formula	space group	theory	CBM effective mass [m_0]
BaPdH6	No. 166	HLE17	0.48